The (010) face of Mg3Se2S (Cc, #9) (Mg2SeS-terminated, with Mg2SeS beneath, from the bulk band edges) was studied in r2SCAN+rVV10, where its E_vac − E_CBM equals 3.13 eV.
Within r²SCAN, the (100) face of CuNbO3F (P-1, #2) (F-terminated, with CuNbO2 beneath, from the bulk band edges) is found to have an E_vac − E_CBM of 5.85 eV.
The (20-1) face of Ag3P11 (Cm, #8) (terminated by 2 P, with Ag beneath, from the bulk band edges) was studied in r²SCAN, where its E_vac − E_CBM equals 3.84 eV.
The (110) face of NaNpO2(CO3) (Pmn21, #31) (Na-terminated, with O beneath, from the bulk band edges) was studied in r²SCAN, where its E_vac − E_CBM equals 4.17 eV.
The (001) surface of BeGeP2 (I-42d) (ending in half a plane of P over BeGe, from the bulk band edges) was studied in HSE, where its E_vac − E_CBM equals 4.37 eV.
Within r²SCAN, the (100) face of Sr8RhSi2O14 (C2, #5) (O-terminated, with O and Sr beneath, from the bulk band edges) is found to have an E_vac − E_CBM of 3.45 eV.
The (11-1) face of praseodymium scandium borate (PrSc3(BO3)4) (C2/c, #15) (terminated by 3 O, with ScO beneath, from the bulk band edges) was studied in r²SCAN (remark: 4f levels left out), where its E_vac − E_CBM equals 2.02 eV.
Within r²SCAN, the (001) surface of La2ScCrS6 (P21/c) (ending in half a plane of La2S2 over 2 S, ScCr, 2 S and La2S2, from the bulk band edges) is found to have an E_vac − E_CBM of 3.55 eV.